First-principles data

When LaBi2Sc3O9 in Cm is calculated with DFT (PBEsol), the formation energy is -2.7 eV per atom.
When V<sub>2</sub>Hf<sub>2</sub>C<sub>3</sub>(001) in C2/m (10.0 Å slab) is calculated with DFT (PBEsol), the avg. NN distance r<sub>NN</sub> is 2.038 Å, the extent of the slab's atomic coordinates along the surface normal is 8.225 Å and the closest atom–atom distance is 1.903 Å.
When the neutral arsenic vacancy (site 2 of 3) in Al<sub>6</sub>PAs<sub>3</sub>Sb<sub>2</sub> in Pm (24-atom cell, μ<sub>i</sub> = μ<sub>i</sub>(pure element)) is calculated with PET-OMat-S+D3(BJ) (machine-learned potential), the E<sub>f</sub> is 3.4 eV.
When Cd substituting for Ga (site 4 of 6) in Ga3P2As in P3m1 (1 in 18) is calculated with hybrid DFT (HSE06), the calculated largest E<sub>g</sub> near the Fermi energy is 1.431 eV and the calculated energy gap between occupied and unoccupied states is 0.000 eV.
We ran DFT (r2SCAN) on Al<sub>3</sub>B<sub>2</sub>As<sub>5</sub>(100) in Imm2 (3.7 Å slab) and found that its calculated E<sub>g</sub> (direct) is 1.750 eV.
When Li substituting for Sn in 4H-SnS2 in P63mc (1 in 8) is calculated with MACE-MPA-0 (machine-learned potential) (remark: doubtful: it includes the strain energy of another functional's geometry), the substitutional energy is 2.2 eV.
When Hf2Zr3N4 in P-3m1 is calculated with DFT (r2SCAN), the a-axis lattice constant is 3.229 Å and the length of lattice vector c is 13.19 Å.
We ran optPBE-vdW on Mn substituting for Cr in Na3CrH6 in R-3 (1 in 7) and found that its net spin magnetic moment per cell is 20 μB and its largest single-site spin moment (m<sub>max</sub>) is 2.835 μB.
When In<sub>3</sub>AlO<sub>6</sub> in Cm is calculated with PBEsol+D3 (remark: doubtful: it includes the strain energy of another functional's geometry), the formation energy is -1.9 eV per atom.
We ran r2SCAN+D3(BJ)-ATM on Sn<sub>3</sub>ZnMg<sub>4</sub>(110) in P4/mmm (4.5 Å slab) (remark: doubtful) and found that its work function φ is 3.8 eV.
We ran DFT (r2SCAN) on Ba2RhAgN in P4/mmm and found that its V/N is 25 Å³ per atom.
When the neutral zinc vacancy (site 1 of 2) in Zn<sub>4</sub>AuCa<sub>5</sub> in P4/mmm (40-atom host supercell) is calculated with DFT (r2SCAN), the average outward breathing displacement of the defect's nearest neighbours is 0.023 Å and the largest displacement of a host atom is 0.086 Å.
When RuKO<sub>3</sub> in R-3m is calculated with SevenNet-l3i5 (machine-learned potential) (remark: without LO-TO splitting), the ω<sub>max</sub>(Γ) is 582 cm⁻¹.
When a gallium-on-aluminum substitution (next to 2 P and 2 Sb) in Al<sub>3</sub>PAsSb in C222<sub>1</sub> (sublattice concentration 1/12) is calculated with GAM, the substitutional energy is -0.9 eV.
We ran DFT (r2SCAN) on ScTe<sub>4</sub>(100) in P4/mcc (12.6 Å slab) and found that its ionization energy is 5.3 eV.
We ran PBEsol+DMFT on PtFe(100) in C2/m (8.6 Å slab) and found that its maximum PM-phase persistent d-shell moment is 2.789 μB and its largest instantaneous d-shell magnetic moment is 2.952 μB.
When FeSeS in P2<sub>1</sub>3 is calculated with hybrid DFT (HSE06), the calculated band gap is 2.4 eV.
We ran optB86b-vdW on AuCu<sub>2</sub>La in Cmcm (remark: doubtful: it includes the strain energy of another functional's geometry) and found that its formation energy referenced to the P63/mmc phases of LaAu<sub>3</sub> and LaCu<sub>3</sub> is -25.87 meV atom⁻¹.
We ran DFT (PBEsol) on a carbon-on-nitrogen substitution in TaSrNO<sub>2</sub> in I4cm (sublattice concentration 1/8) and found that its substitutional energy is 4.3 eV.
When Ag<sub>2</sub>AuS<sub>2</sub> in I4/mmm is calculated with rVV10, the density of states within about 0.4 eV of the Fermi energy is 0.244 states/eV per atom.
When the (010) surface of Fe3Al2 in Fdd2 (12.3 Å film) is calculated with DFT (r2SCAN) (remark: doubtful: a label or description may not fit the structure that was computed), the work function φ is 4.4 eV.
When Ni<sub>2</sub>Pt<sub>3</sub>Co<sub>2</sub>Fe in P4mm is calculated with DFT (PBEsol), the S-wave velocity of the polycrystalline material is 2.494 km s⁻¹ and the θ<sub>D</sub>^el is 359.6 K.
We ran hybrid DFT (HSE06) on In<sub>2</sub>Ti<sub>2</sub>N(10-11) in R-3m (5.4 Å slab) and found that its density of states within about 0.2 eV of the Fermi energy is 0.701 states/eV per atom.
We ran DFT (r2SCAN) on Hf<sub>5</sub>N<sub>4</sub>(100) in I4/m (10.6 Å slab) and found that its work function φ is 2.8 eV.
When Bi<sub>2</sub>Fe(101) in I4/mcm (8.7 Å slab) is calculated with HSE12, the density of states within about 0.2 eV of the Fermi energy is 0.321 states/eV per atom and the spin polarization P close to the Fermi level is 15.52 %.
When Ni<sub>4</sub>Pt<sub>4</sub>Mg in I4/mmm is calculated with EAM (force field), the B<sub>0</sub> is 180 GPa.
When α-Mg<sub>2</sub>C<sub>3</sub>(001) (5.6 Å slab) is calculated with DFT-LDA, the ionization energy is 3.7 eV.
We ran DFT (PBEsol) on the (100) surface of NbW2Mo4 in I4mm (7.9 Å film) (remark: doubtful: the cell's symmetry or starting geometry may have kept it from a lower structure) and found that its E<sub>surf</sub> is 3.8 J/m^2.
We ran SevenNet-l3i5 (machine-learned potential) on Sr2PdGe2 in C2/m and found that its formation energy is -0.7 eV per atom.
We ran DFT (PBEsol) on Au<sub>3</sub>Ca<sub>2</sub>Sr(110) in P4/mmm (5.1 Å slab) and found that its work function φ is 2.5 eV.
We ran MS-B86bl on ZnAg<sub>2</sub>F<sub>5</sub>(001) in Cmcm (10.6 Å slab) and found that its density of states within about 0.2 eV of the Fermi energy is 0.630 states/eV per atom.
When L10 AlMn is calculated with DFT (PBEsol), the net spin moment is 1.1 μ_B/atom.